Task: estimate the DFT (r2SCAN) result for Li$_{2}$ScGa in Fm$\bar{3}$m, no. 225.
Answer: average volume per atom 16 Å³/atom

Q: What does r²SCAN+rVV10 give for Sn$_{5}$Te$_{4}$ in P$\bar{3}$m1, no. 164?
A: The average volume per atom is 32 Å³/atom.

Task: estimate the DFT (r2SCAN) result for ZnWSiN$_{4}$ in Pc, no. 7.
Answer: average volume per atom 13 Å³/atom

Task: estimate the r²SCAN+rVV10 result for Y$_{2}$PtSe$_{4}$ in P2$_{1}$/m, no. 11.
Answer: average volume per atom 23 Å³/atom